GGA-PBE gives FeCo3 (P2/m) a magnetic moment per atom of 1.82 Bohr magnetons per atom. r²SCAN gives V_{O}[0] (next to 1 Hf and 1 Zr) in ordered Hf0.75Zr0.25O2 (I-42m) (24-atom cell, from the pure elements) (remark: doubtful: it includes the strain energy of another functional's geometry) a defect formation enthalpy ΔHf of 6.55 eV. MACE-MPA-0 (machine-learned potential) predicts that the (11-20) Ga2NAs surface (R3m) (7.3 Å film) has a surface energy σ of 0.31 J/m2. GGA-PBEsol gives HfZrTi2Si8 (Cm) a DOS within ~0.4 eV of EF of 0.278 states/eV per atom. LDA predicts that the (100) GeTiO4 surface (P-42_1m) (6.8 Å film) has a calculated minimum direct energy gap of 2.267 eV. GGA-PBE predicts that the (110) orthorhombic chromium vanadate surface (13.9 Å film) has a magnetic moment per atom of 0.50 Bohr magnetons per atom. GGA-PBE gives Pd_{Ru} in RuNiAgAl2 (I4mm) (1 in 5) a DOS within ~0.4 eV of EF of 0.419 states/eV per atom. GGA-PBEsol gives beta-brass (CuZn) (Pm-3m) a DOS within ~0.2 eV of EF of 0.253 states/eV per atom and a Fermi velocity averaged over the Fermi surface of 12.80 10⁵ m/s. r²SCAN predicts that face-centered cubic ruthenium has a DOS within ~0.2 eV of EF of 0.987 states/eV per atom and a Fermi velocity averaged over the Fermi surface of 7.466 10⁵ m/s. GGA-PBEsol gives a neutral N vacancy (site 1 of 2) in Ta6CN2 (P312) (27-atom cell) an average nearest-neighbor outward relaxation at the defect site of 0.009 Å and a maximum host-atom displacement of 0.028 Å. PET-MAD-S 1.6 (machine-learned potential) gives SnPbSi4C5Ge (Pm) a B0 of 144 GPa. PBE+rVV10L predicts that CrB-type calcium monosilicide has a DOS within ~0.2 eV of EF of 0.457 states/eV per atom.